Computed values

With r2SCAN+rVV10, we obtain for a Cl atom (bonded to Ti of the surface) of reacted PCl3 (split into Cl2P (on Ti) and Cl (on Ti)) on clean TiN(100) (surface coverage 0.86 nm⁻²) (remark: other products may be lower) a bond length Cl-Ti (to the surface) of 2.35 Å and a height above the adsorbate-free surface's top heavy atom of 2.4 Å.
With r2SCAN+rVV10, we obtain for a Cl atom (in Cl3Ti; bonded to Ti) of the adsorbed product of the step O-H* + TiCl4 → O-TiCl3* + HCl on hydroxylated hexagonal La2O3(0001), with 10.0 OH per nm² (coverage 0.83 per nm²) (remark: one of several forms of this termination; the surface is metastable, as it has a lower form; the product may have lower forms) a bond length Cl-Ti of 2.37 Å and a height above the adsorbate-free surface's top heavy atom of 2.6 Å.
Calculations on a Cl atom (in Cl2Ti; bonded to Ti, and to Rh of the surface; one of 2 alike) of the adsorbed product of the step TiCl3* → TiCl2* + Cl* (earlier: TiCl4 dissociates at its bond to Cl) on bare Rh(111) surface (surface coverage 1.01 nm⁻²) with r2SCAN+rVV10 (remark: the product may have lower forms) yield a bond length Cl-Ti of 2.32 Å, a bond length Cl-Rh (to the surface) of 2.53 Å and a height above the adsorbate-free surface's top heavy atom of 2.6 Å.
Calculations on a Cl atom (bonded to Ti, and to Zr of the surface; one of 3 alike) of intact adsorbed TiCl4 on bare monoclinic ZrO2(-111) (coverage 0.75 per nm²) with r2SCAN+rVV10 yield a bond length Cl-Ti of 2.38 Å, a bond length Cl-Zr (to the surface) of 2.77 Å and a height above the adsorbate-free surface's top heavy atom of 1.8 Å.